Q: What does GGA-PBEsol give for a (110)-oriented surface of zirconium rhodium arsenide (ZrRhAs) in F$\bar{4}$3m (4.3 Å film)?
A: The electron affinity (EA) is 3.64 eV.

Q: What does GGA-PBEsol give for a (001)-oriented surface of Pt$_4$AuSn intermetallic in P2$_1$/m (13.8 Å film)?
A: The calculated energy gap is 0.00 eV.

Q: What does r²SCAN give for the (100) surface of InNiO3 in Pnma (10.6 Å film)?
A: The mean density of states in a window of roughly ±0.2 eV centred on E$_F$ is 0.163 states/eV per atom and the spin polarization near E$_F$ is 98.34 %.

Q: What does RS-DDH give for a neutral vacant bismuth site (Va$_\text{Bi}$) in molybdenum bismuth fluoride (MoBiF$_6$) in R$\bar{3}$ (32-atom cell)?
A: The calculated electronic gap between occupied and empty levels is 3.580 eV, the total magnetization of the cell is 9 μB and the largest atomic spin magnetic moment is 2.013 μB.